Calculated properties

At the optB88-vdW//r2SCAN+rVV10 level, the reaction Ge2H6 → Ge2H5* + H* (with the H going to the surface's O) on amorphous HfO2 with 6.7 OH per nm² (1.19 nm² cell) (remark: r2SCAN+rVV10 missed its lab check on barriers; one patch of a glass that a learned potential made; other bonds change too) shows an E$_a$ from the adsorbed state of 0.72 eV and an apparent activation energy relative to the separated reactants of 0.03 eV.

According to rev-vdW-DF2//r2SCAN+rVV10, the reaction AlCl3 → AlCl* + Cl* + Cl* (in which further bonds part too) on Mo (110), bare (A = 1.12 nm² per cell) (remark: r2SCAN+rVV10 missed its lab check on barriers; the saddle may be that of another motion) has an E$_a$ from the adsorbed state of 0.24 eV and an apparent activation energy relative to the separated reactants of -2.42 eV.

At the rev-vdW-DF2//r2SCAN+rVV10 level, the reaction [C2H5S]* + Ru(tmm)(CO)3 → [C2H5S]Ru(tmm)(CO)2* + CO (Ru(tmm)(CO)3 = tricarbonyl(trimethylenemethane)ruthenium) at a full inhibitor layer of diethyl disulfide (bound by Et2S2 → 2 C2H5S*; 2.8 per nm²) on TiN (100), bare (A = 1.78 nm² per cell) (remark: not checked against measurements; a higher saddle may lie on the way; from a constrained structure, not a true saddle; its electronic state is in doubt) shows an E$_a$ from the adsorbed state of 2.71 eV.

At the optB88-vdW//r2SCAN+rVV10 level, the reaction SiMe3(NMe2) → SiMe3* + NMe2* (SiMe3(NMe2) = (dimethylamino)trimethylsilane) on distorted cubic TaN(100), bare (A = 1.54 nm² per cell) (remark: r2SCAN+rVV10 missed its lab check on barriers; a structure isn't fully relaxed; its electronic state is in doubt; the ideal slab's distortion is peculiar to this cell; the saddle may be that of another motion) shows an E$_a$ from the adsorbed state of 0.39 eV and an apparent activation energy relative to the separated reactants of -0.84 eV.

At the optB88-vdW//r2SCAN+rVV10 level, the reaction O-H* + Mn(iPr-amd)2 → O-Mn(iPr-amd)* + HiPr-amd (Mn(iPr-amd)2 = bis(N,N'-diisopropylacetamidinato)manganese) at a full inhibitor layer of (dimethylamino)trimethylsilane (bound by SiMe3(NMe2) + H* → SiC3H9* + C2H7N; 2.8 per nm²), less one molecule per cell, on a-SiO$_2$ slab with 4.1 surface OH per nm² (A = 1.45 nm² per cell) (remark: not checked against measurements; crowded by its periodic images; one patch of a glass that a learned potential made; the slab has a lower form) shows an E$_a$ from the adsorbed state of 0.65 eV.

At the optB88-vdW//r2SCAN+rVV10 level, the reaction Ru(EtCp)* + H2 → RuH(EtCp)* + H* (with that H on an atom that held the fragment) on β-Si3N4(0001) with 6.0 OH and 6.0 NH per nm², carrying the product of O-H* + Ru(EtCp)(NC4H4) → O-Ru(EtCp)* + pyrrole (1.50 nm² cell) (remark: not checked against measurements; the slab has a lower form) shows an E$_a$ from the adsorbed state of 1.12 eV, an apparent activation energy relative to the separated reactants of 0.60 eV and an adsorbed-product state energy with respect to the isolated reactants of -0.02 eV.

According to optB88-vdW//r2SCAN+rVV10, the reaction C4H7O2* + H2O → nPrCOOH + OH* at a full inhibitor layer of butanoic acid (bound by nPrCOOH → C4H7O2* + ½ H2; 6.1 per nm²) on Cu (111), bare (A = 1.48 nm² per cell) (remark: r2SCAN+rVV10 missed its lab check on layers' densities and losses; a higher saddle may lie on the way; a lower path may exist; includes a rearrangement of the surface) has an E$_a$ from the adsorbed state of 1.18 eV.

At the RPBE//r2SCAN+rVV10 level, the reaction MoOCl4 → MoOCl3* + Cl* on (2×1)-O/W(110) with 1/2 ML of O at 3-fold sites (A = 1.13 nm² per cell) (remark: r2SCAN+rVV10 missed its lab check on barriers; a structure isn't fully relaxed; includes a rearrangement of the surface) shows an E$_a$ from the adsorbed state of 0.01 eV.

According to rev-vdW-DF2//r2SCAN+rVV10, the reaction Si-H* + MoO2(acac)2 → Si-MoO2(acac)* + Hacac (MoO2(acac)2 = bis(acetylacetonato)dioxomolybdenum) on Si(100)-(2×1):H with one H per dimer atom (A = 2.36 nm² per cell) (remark: r2SCAN+rVV10 missed its lab check on barriers) has an E$_a$ from the adsorbed state of 2.06 eV and an apparent activation energy relative to the separated reactants of 1.30 eV.

At the HSE06-D3(BJ)//r2SCAN+rVV10 level, the reaction O-H* + Hf(MeCp)2Me2 → O-Hf(MeCp)2Me* + CH4 (Hf(MeCp)2Me2 = dimethylbis(methylcyclopentadienyl)hafnium) on amorphous MoO$_3$ with 4.1 OH/nm² (model of the native oxide on Mo) (A = 1.46 nm² per cell) (remark: r2SCAN+rVV10 missed its lab check on barriers; from a constrained structure, not a true saddle; one patch of a glass that a learned potential made) shows an E$_a$ from the adsorbed state of 0.71 eV and an apparent activation energy relative to the separated reactants of -0.24 eV.

According to HSE06-D3(BJ)//r2SCAN+rVV10, the reaction O-H* + Ru(chd)(CO)3 → O-Ru(CO)3(chd·H)* (Ru(chd)(CO)3 = tricarbonyl(1,3-cyclohexadiene)ruthenium) on amorphous WO3 with 4.1 OH per nm² (a model of tungsten's native oxide) (1.46 nm² cell) (remark: r2SCAN+rVV10 missed its lab check on barriers; a higher saddle may lie on the way; one patch of a glass that a learned potential made) has an E$_a$ from the adsorbed state of 0.74 eV and an apparent activation energy relative to the separated reactants of -0.21 eV.

According to rev-vdW-DF2//r2SCAN+rVV10, the reaction CH3O3S* + H2O → MeSO3H + OH* at a full inhibitor layer of methanesulfonic acid (bound by MeSO3H → CH3SO3* + ½ H2; 5.7 per nm²) on Ru (0001), bare (A = 1.57 nm² per cell) (remark: r2SCAN+rVV10 missed its lab check on layers' densities and losses; the reference surface relaxed to a lower form; the top comes before the co-reactant splits) has an E$_a$ from the adsorbed state of 2.66 eV and an apparent activation energy relative to the separated reactants of 2.18 eV.

At the r2SCAN+rVV10 level, the reaction Si3H8 → SiH(SiH3)2* + H* on Si$_{0.5}$Ge$_{0.5}$(100)-(2×1) with the dangling bond of each dimer atom saturated by one Cl (A = 1.22 nm² per cell) (remark: this method missed its lab check on barriers; one random arrangement of the alloy) shows an E$_a$ from the adsorbed state of 1.71 eV and an apparent activation energy relative to the separated reactants of 1.40 eV.